Calculated properties

Crystal  Space group  Theory  Highest Γ-point phonon frequency of the simulation cell [1/cm]
1T-HfSe2  P-3m1  r2SCAN+D3(BJ)  221.6